Simulation summary

r2SCAN+rVV10 run on non-crystalline InGaZnO4 with an adsorbate-free surface, reaction HfCl3* → HfCl2* + Cl* (further dissociation; following HfCl4 → HfCl3* + Cl*; the grafted Hf is bonded to three O of the surface), cell area 1.16 nm² (remark: one patch of a glass that a learned potential made; other bonds change too) finished: product bond length r(Cl–Ga) for the newly formed bond = 2.54 Å